Hf3Zr6O in Cmc21 was studied in r2SCAN, where its N(E_F) with SOC equals 0.54 per eV per atom and its cohesive energy including spin-orbit coupling equals 6.04 eV/atom. Hf2Pt9Sb in P4/mmm was studied in r2SCAN, where its N(E_F) with SOC equals 0.30 per eV per atom. HfPt3Al in C2/m was studied in r2SCAN, where its N(E_F) with SOC equals 0.31 per eV per atom and its cohesive energy including spin-orbit coupling equals 6.05 eV/atom. AgIr4S8 in C2/m was studied in r2SCAN, where its N(E_F) with SOC equals 0.33 per eV per atom.